First-principles data

| formula | space group | system | functional | remark | result |
|---|---|---|---|---|---|
| Al<sub>3</sub>B<sub>5</sub>As<sub>8</sub> | Cm | B-site Si (Si<sub>B</sub>) (site 1 of 5), dopant: Si, 20% | r2SCAN+rVV10 | - | electronic density of states near the Fermi level (within about 0.4 eV) 0.142 states/eV per atom |
| Si<sub>7</sub>C | P-4m2 | - | r2SCAN | - | electronic density of states near the Fermi level (within about 0.4 eV) 0.045 states/eV per atom |
| ordered Mg<sub>0.5</sub>Cd<sub>0.5</sub> | P3m1 | Cd-site In (In<sub>Cd</sub>) (site 2 of 3), +1.5% equibiaxial strain parallel to (0001), In doping level 16.7% | PBE | - | electronic density of states near the Fermi level (within about 0.4 eV) 0.392 states/eV per atom |
| Fe<sub>2</sub>Ni<sub>2</sub>AuCu | Pm | neutral Cu-on-Ni antisite defect (Cu<sub>Ni</sub>) (next to 2 Au, 1 Cu, 3 Fe and 6 Ni), periodic cell with 36 atoms | PBE | - | electronic density of states near the Fermi level (within about 0.4 eV) 0.875 states/eV per atom; spin polarization P close to the Fermi level -58.30 %; total spin magnetic moment of the cell 38.7 Bohr magnetons; largest local spin magnetic moment μ<sub>spin</sub> 2.684 Bohr magnetons |
| C14 ScMn<sub>2</sub> | P6<sub>3</sub>/mmc | - | r2SCAN | - | electronic density of states near the Fermi level (within about 0.4 eV) 1.038 states/eV per atom |
| B2 MnV | - | - | PBEsol | - | electronic density of states near the Fermi level (within about 0.4 eV) 0.511 states/eV per atom |
| TaMoN | P4/nmm | Ta-site W (W<sub>Ta</sub>), dopant: W, 12.5% | revPBE | - | electronic density of states near the Fermi level (within about 0.4 eV) 0.312 states/eV per atom |
| indite (FeIn<sub>2</sub>S<sub>4</sub>) | - | - | PBE | - | electronic density of states near the Fermi level (within about 0.4 eV) 0.370 states/eV per atom; spin polarization P close to the Fermi level -97.47 %; largest local spin magnetic moment μ<sub>spin</sub> 3.168 Bohr magnetons |
| hcp Cd | - | substitutional Pb atom (Pb<sub>Cd</sub>), doped at 1 in 36, biaxially strained by +2% in the (0001) plane | r2SCAN+rVV10 | - | electronic density of states near the Fermi level (within about 0.4 eV) 0.368 states/eV per atom |
| Ga<sub>7</sub>AsSb<sub>6</sub> | R3m | Sb-site Se (Se<sub>Sb</sub>) (site 2 of 6), dopant: Se, 16.7% | r2SCAN | - | electronic density of states near the Fermi level (within about 0.4 eV) 0.135 states/eV per atom |
| PtSeTe | Cm | - | rev-vdW-DF2 | - | electronic density of states near the Fermi level (within about 0.4 eV) 0.348 states/eV per atom |
| ordered WSe<sub>0.5</sub>Te<sub>1.5</sub> | Pm | W-site Nb (Nb<sub>W</sub>) (site 2 of 4), dopant: Nb, 25% | r2SCAN+D3(BJ) | - | electronic density of states near the Fermi level (within about 0.4 eV) 0.307 states/eV per atom |
| LiCo2O4 | P2/m | Fe substituting for Co (site 2 of 2), 12.5% Fe | vdW-DF2 | - | electronic density of states near the Fermi level (within about 0.4 eV) 0.530 states/eV per atom; spin polarization P close to the Fermi level -60.26 %; total spin magnetic moment of the cell 4.991 Bohr magnetons; largest local spin magnetic moment μ<sub>spin</sub> 1.970 Bohr magnetons |
| BeTiCTe | R3m | - | RPBE | - | electronic density of states near the Fermi level (within about 0.4 eV) 0.591 states/eV per atom |
| WRuIr2O8 | Pmmm | neutral Ir vacancy (site 2 of 2), 24-atom cell | PBE | - | electronic density of states near the Fermi level (within about 0.4 eV) 0.551 states/eV per atom |
| TiMoN<sub>2</sub> | P3m1 | neutral N vacancy defect (Vac<sub>N</sub>) (site 2 of 4), periodic cell with 32 atoms | PBE | - | electronic density of states near the Fermi level (within about 0.4 eV) 0.517 states/eV per atom; spin polarization P close to the Fermi level -2.97 %; largest local spin magnetic moment μ<sub>spin</sub> 0.413 Bohr magnetons |
| BiVSe<sub>4</sub> | P-6m2 | - | PBE | - | electronic density of states near the Fermi level (within about 0.4 eV) 0.620 states/eV per atom; spin polarization P close to the Fermi level -5.23 %; largest local spin magnetic moment μ<sub>spin</sub> 1.046 Bohr magnetons |
| Co<sub>3</sub>NiSiGe | Pm | - | r2SCAN | - | electronic density of states near the Fermi level (within about 0.4 eV) 0.578 states/eV per atom; spin polarization P close to the Fermi level -33.30 %; largest local spin magnetic moment μ<sub>spin</sub> 1.245 Bohr magnetons |
| TiHf2NbO8 | C2/m | - | PBE | doubtful | electronic density of states near the Fermi level (within about 0.4 eV) 0.296 states/eV per atom; spin polarization P close to the Fermi level 63.14 % |
| LiCdPtSn | F-43m | - | LDA | - | electronic density of states near the Fermi level (within about 0.4 eV) 0.254 states/eV per atom |
| Mg<sub>2</sub>AsH | P4/mmm | As-site Se (Se<sub>As</sub>), 1/8 substitution | PBEsol | - | electronic density of states near the Fermi level (within about 0.4 eV) 0.067 states/eV per atom |
| Ag<sub>11</sub>CuSn<sub>4</sub> | Fmm2 | Sn-site As (As<sub>Sn</sub>) (site 1 of 2), 1/8 substitution | vdW-DF-cx | - | electronic density of states near the Fermi level (within about 0.4 eV) 0.273 states/eV per atom |
| CaIn<sub>2</sub> | Cmcm | In-site Pb (Pb<sub>In</sub>), +1% equibiaxial strain parallel to (10-10), Pb doping level 25% | vdW-DF-C09 | - | electronic density of states near the Fermi level (within about 0.4 eV) 0.400 states/eV per atom |
| Sn<sub>2</sub>SiGe<sub>3</sub> | P3m1 | - | PBEsol | - | electronic density of states near the Fermi level (within about 0.4 eV) 0.093 states/eV per atom |
| HfZr<sub>4</sub>Nb<sub>2</sub>N<sub>7</sub> | C2/m | - | TPSS | - | electronic density of states near the Fermi level (within about 0.4 eV) 0.334 states/eV per atom |
| ZrTi<sub>2</sub>N<sub>3</sub> | P-3m1 | neutral N self-interstitial (N<sub>i</sub>), periodic cell with 24 atoms | LDA | - | electronic density of states near the Fermi level (within about 0.4 eV) 0.351 states/eV per atom |
| ordered Hf<sub>0.25</sub>Ti<sub>0.75</sub>Si | Pm | Ti-site Nb (Nb<sub>Ti</sub>) (site 3 of 3), dopant: Nb, 8.33% | PBEsol | - | electronic density of states near the Fermi level (within about 0.4 eV) 0.380 states/eV per atom |
| TaWN<sub>2</sub> | Pmm2 | N-site O (O<sub>N</sub>) (next to 4 Ta and 2 W), dopant: O, 12.5% | r2SCAN | - | electronic density of states near the Fermi level (within about 0.4 eV) 0.369 states/eV per atom |
| YCuAsP | P4/nmm | - | PBEsol | - | electronic density of states near the Fermi level (within about 0.4 eV) 0.222 states/eV per atom |
| MoVS<sub>4</sub> | P-6m2 | S-site As (As<sub>S</sub>) (next to 3 Mo), dopant: As, 6.25% | optB88-vdW | - | electronic density of states near the Fermi level (within about 0.4 eV) 0.438 states/eV per atom; spin polarization P close to the Fermi level -20.04 %; total spin magnetic moment of the cell 2.922 Bohr magnetons; largest local spin magnetic moment μ<sub>spin</sub> 0.729 Bohr magnetons |
| Ti3Co2PdGe3 | Amm2 | - | LDA | - | electronic density of states near the Fermi level (within about 0.4 eV) 0.831 states/eV per atom; largest local spin magnetic moment μ<sub>spin</sub> 0.003 Bohr magnetons |
| LaPd<sub>2</sub>Ge<sub>2</sub> | Fmmm | Ge-site Al (Al<sub>Ge</sub>), +1.6% biaxial strain in the (110) plane (indexed on the ordered cell), 25% Al doping | RPBE | - | electronic density of states near the Fermi level (within about 0.4 eV) 0.645 states/eV per atom |